(0001) face of alpha-quartz SiO2 bearing 9.7 fluorine atoms per square nanometer, etch step (*O)SiF3 + *Si-F → *O-*Si + SiF4(g) (SiF4 leaving, with a neighbour's F; once the site has reacted with 1 HF), cell area 1.44 nm²
functional: transition-state theory on r2SCAN+rVV10
remark: this method missed its lab check on barriers
log10(k/s⁻¹) for barrier crossing at 25 °C: -38.8
log10(k/s⁻¹) for barrier crossing at 250 °C: -17.2
log10(k/s⁻¹) for barrier crossing at 600 °C: -5.7